Computed values

Q: What does B3LYP-D4/C-PCM give for the fourth transition state in the aqueous cleavage of the Si-N bond of Si(NH2)2F-NHSiH3 (a cluster model of silicon nitride) by F⁻ (4 further explicit waters, etchant at 1 mol/L, associative path; at this point: H transfer)?
A: The silicon–nitrogen separation along the bond to the leaving group is 1.910 Å and the absolute value of the imaginary frequency is 1002 cm^-1.

Q: What does rev-vdW-DF2//r2SCAN+rVV10 give for bis(ethylcyclopentadienyl)ruthenium adsorbed on a full inhibitor layer of acetic acid (bound by AcOH → C2H3O2* + ½ H2; 6.8 per nm²) on bare Co(0001) (1.47 nm² cell) (remark: not checked against measurements)?
A: The adsorption energy of the intact molecule, negative when bound is -0.57 eV.

Task: estimate the LAK with a full core hole on r2SCAN geometries result for an O atom (neighbours In at 2.13 Å (which has 5 O), In at 2.15 Å (6 O), In at 2.51 Å (6 O), In at 2.54 Å (6 O); 1.97 Å from the defect) at an O vacancy (charge +2; the missing O was bonded to 4 In; nearest metals In at 2.0 Å, In at 2.4 Å, In at 2.5 Å, In at 2.7 Å and In at 3.2 Å) in amorphous In2O3 (remark: such values missed their lab check; a learned potential made the glass; includes a lasting rearrangement of the glass).
Answer: O K-edge NEXAFS onset shift referenced to the same atom without the defect -0.04 eV and O K-edge absorption centroid shift relative to the same atom without the defect -0.54 eV

Task: estimate the HSE06 result for a Si dangling bond (backed by three Si, a centre of the Pb family) near the interface of Si$_2$N$_2$O/Si(001) interface (0.8 Å into the Si from interface 1, total charge 0, reaction: Si-H + HF → Si-F + H2) (remark: one path at one site in one model; an end point may not be fully relaxed; more than one step, with one saddle converged; the path dips below its start; not checked against measurements).
Answer: forward activation energy 0.43 eV

Q: What does ωB97M(2)//PBE0-D3(BJ) give for the gas-phase reaction ZrH → Zr + H (remark: not checked against measurements; spin-orbit coupling is treated only roughly; a ground state's spin is unsure)?
A: The reaction enthalpy for bond cleavage at 298 K is 243.8 kJ/mol.

Q: What does rev-vdW-DF2//r2SCAN+rVV10 give for the reaction Hf(MeCp)2Me(OMe) → C14H19HfO* + H* (by C-H scission; Hf(MeCp)2Me(OMe) = methoxo(methyl)bis(methylcyclopentadienyl)hafnium) at a full inhibitor layer of acetylacetone (enol) (bound by Hacac → C5H7O2* + ½ H2; 2.7 per nm²) on bare W(110) (1.48 nm² cell) (remark: not checked against measurements; an unconfirmed saddle)?
A: The E$_{TS}$ relative to the separated reactants is 1.19 eV, the energy barrier with respect to the adsorbed state is 1.87 eV and the shift of the transition-state energy by the inhibitor, inhibited less uninhibited surface, each at its best site is 3.59 eV.

Task: estimate the RPBE//rev-vdW-DF2 result for the bond scission of adsorbed CH$_3$CH that gives CH$_3$C* and H* on nickel (111) (remark: not checked against measurements).
Answer: reaction energy at infinite separation of the adsorbed species -0.59 eV

Q: What does ωB97M-V//ωB97X-D3(BJ) give for the capture of a free electron by vapor-phase RuH(CO)$_3$ with dissociation to RuH(CO)$_2$⁻ + CO (remark: not checked against measurements; unsure, as CCSD(T) disagrees)?
A: The reaction threshold energy from thermochemistry at 0 K is -0.02 eV.

Task: estimate the r2SCAN+rVV10 with spin–orbit coupling result for Cr on W's site beside a vacancy of S in free-standing monolayer 2H-WS2 (remark: such values missed their lab check).
Answer: ε(+1/0) − E$_v$ -0.43 eV, E$_c$ − ε(+1/0) 2.14 eV, (+1/0) charge transition level relative to the vacuum level -6.15 eV, ε(0/-1) − E$_v$ 0.80 eV, E$_c$ − ε(0/-1) 0.91 eV and (0/-1) charge transition level relative to the vacuum level -4.92 eV

Task: estimate the r2SCAN+rVV10 result for the band of the O-H stretch of weakly hydrogen-bonded OH bonded to Si (2 modes per cell) at the reacting site after the step O-H* + SiPh(OMe)3 → O-SiPh(OMe)2* + MeOH on α-cristobalite SiO2(101) with 4.9 single silanols per nm² (1.6 nm² cell) (remark: not checked against measurements; the product may have lower forms).
Answer: per-cell infrared absorption intensity for light polarized normal to the surface 8.9 km/mol

Task: estimate the PW6B95-D3(BJ)//ωB97X-D3(BJ) result for the initial complex of MoCl$_4$ with Zn(C$_2$H$_5$)$_2$ on the gas-phase ligand-exchange pathway to Mo(C$_2$H$_5$)Cl$_3$ + Zn(C$_2$H$_5$)Cl (triplet state) (remark: not checked against measurements).
Answer: H$_{rel}$ (298 K, separated reactants as zero) -38.4 kJ/mol

Q: What does r2SCAN give for an O atom (bonded to 3 In; 3.85 Å from the defect) at interstitial H (charge -1; as a hydroxyl; nearest metals Zn at 2.5 Å, Zn at 2.6 Å, Ga at 2.7 Å, In at 2.8 Å and Ga at 3.0 Å) in amorphous phase of In-Ga-Zn-O with 2:1:1 cation stoichiometry (remark: not checked against measurements; a learned potential made the glass; the structure isn't a minimum in HSE06; metals trap two of the electrons, and in HSE06 such forms are almost never as stable as charge +1; includes a lasting rearrangement of the glass; without the cell's charged background, about 0.2 eV higher per unit of positive charge; with the core hole its sign may differ)?
A: The O 1s binding energy shift in the initial-state approximation, relative to the O mean in the pristine film is -0.26 eV and the change in the atom's initial-state O 1s binding energy on introducing the defect is 0.13 eV.

Q: What does LAK ΔSCF on r2SCAN geometries give for an O atom (neighbours Ga at 1.83 Å (which has 4 O), Zn at 2.02 Å (5 O), In at 2.06 Å (5 O)) in amorphous-phase InGaZnO$_4$ (undefected host, quenched structure no. 5) (remark: not checked against measurements; a learned potential made the glass)?
A: The O 1s core-level shift (CLS) from the mean O binding energy in the pristine film is -0.47 eV.

Q: What does PBEsol give for a H$_{\mathrm{i}}$ center in 3C-GaP (at the global minimum of its migration energy profile) (remark: not checked against measurements)?
A: The min eig(P$_{ij}$), elastic dipole tensor, q = -1, E$_F$ − E$_{VBM}$ = 0 (positive for expansion) is -0.8 eV, the intermediate principal value of the force dipole tensor (elastic dipole, positive for dilation of the crystal) in the -1 charge state, E$_F$ at the valence band top is 1.3 eV and the largest elastic dipole eigenvalue at charge -1, Fermi energy at the valence-band maximum (positive if the lattice expands) is 1.3 eV.

Q: What does optB88-vdW on rev-vdW-DF2 geometries give for an ordered monolayer of the carboxylic acid C13H10O2 (R-COOH → RCOO* + H*, R = biphenyl-4-yl, H* on a surface anion) on bare (001)-oriented monoclinic WO$_3$ surface (remark: this kind of calculation missed its lab check; at one density or more, protons moved, so the layer isn't quite the equation's product)?
A: The optimal packing density in terms of energy per molecule, comparing 1.84 and 3.69 is 3.69 molecules/nm².

Q: What does r2SCAN + harmonic transition-state theory give for a regular O atom near the interface of an amorphous Al$_2$O$_3$ film on a bixbyite In$_2$O$_3$(001) surface (1.9 Å into the amorphous Al2O3 from interface 1, total charge +1, reaction: O-H → H on another O, sought towards the channel's middle) (remark: one path at one site in one model; the products have a lower arrangement; only H's modes are counted; no tunnelling; not checked against measurements)?
A: The kinetic isotope effect on the reverse rate constant, k$_H$/k$_D$, at 125 °C is 3.4 and the kinetic isotope effect on the reverse rate constant, k$_H$/k$_D$, at 400 °C is 2.2.